Computed values

PBE predicts that orthorhombic AsIn$_3$Sb$_2$ (Imm2, no. 44) (-0.75% uniaxial deformation along [100]) (remark: without LO-TO splitting) has a top zone-centre optical mode of 197 1/cm.
PBE+D3(BJ) gives trigonal Se (P3$_1$21, no. 152) (biaxial ε$_∥$ = +2%, (0001) plane) (remark: without LO-TO splitting) a top zone-centre optical mode of 207 1/cm. Experimentally, unstrained Se (trigonal, P3121) has a highest zone-centre phonon of 237 cm⁻¹ (A1 Raman).